Simulation summary

| crystal | symmetry | method | net magnetic moment μ [μB per atom] |
|---|---|---|---|
| Hg$_{3}$TeSe$_{2}$ | Cc | r²SCAN+rVV10 | 0.00 |
| Bi$_{5}$Sb$_{3}$S$_{12}$ | R3 | r²SCAN+rVV10 | 0.00 |
| GeSi$_{2}$As$_{3}$ | Cmc2$_{1}$ | r²SCAN+rVV10 | 0.00 |
| InGa$_{2}$AlAs$_{4}$ | I$\bar{4}$2m | hybrid DFT (HSE06) | 0.00 |
| Ge$_{15}$Si$_{3}$Se$_{28}$S$_{8}$ | Pmm2 | HSEsol | 0.00 |
| Be$_{2}$GeSiN$_{4}$ | Pmc2$_{1}$ | hybrid DFT (HSE06) | 0.00 |
| Hf$_{2}$CO | R$\bar{3}$m | DFT (r2SCAN) | 0.00 |
| Sc$_{2}$TlC | P6$_{3}$/mmc | DFT (r2SCAN) | 0.00 |
| ZrNb$_{2}$ | P$\bar{3}$m1 | r²SCAN+D4 | 0.00 |
| HfO(SeO$_{3}$) | Pnma | r²SCAN+D4 | 0.00 |
| Li$_{2}$IrSi$_{3}$ | P6$_{3}$/mmc | DFT (r2SCAN) | 0.00 |
| TlSbP$_{2}$S$_{6}$ | P2$_{1}$ | DFT (r2SCAN) | 0.00 |
| AgBi$_{3}$ | Imm2 | r²SCAN+rVV10 | 0.00 |
| LiCaSnCl$_{5}$ | P1 | r²SCAN+rVV10 | 0.00 |
| AgCd$_{4}$P$_{11}$ | F$\bar{4}$3m | r²SCAN+rVV10 | 0.00 |
| Ga$_{2}$SbP | I$\bar{4}$2d | hybrid DFT (HSE06) | 0.00 |
| Ra$_{2}$Pt$_{2}$Cu | Immm | DFT (PBEsol) | 0.00 |
| CsAu$_{2}$In$_{3}$ | P$\bar{3}$m1 | DFT (r2SCAN) | 0.00 |
| LiRu$_{7}$Rh$_{4}$ | P$\bar{6}$m2 | DFT (r2SCAN) | 0.00 |
| Ba$_{3}$Nb$_{5}$O$_{14}$N | P2 | r²SCANh | 0.00 |
| Ag7O8(SO4) | F-43m | DFT (r2SCAN) | 0.00 |
| Li$_{5}$Nb$_{5}$WO$_{18}$ | P1 | r²SCANh | 0.00 |
| Cu$_{2}$MnSnO$_{4}$ | P2/m | r²SCAN+U | 0.00 |
| PdSi$_{6}$As$_{2}$ | R$\bar{3}$m | DFT (r2SCAN) | 0.00 |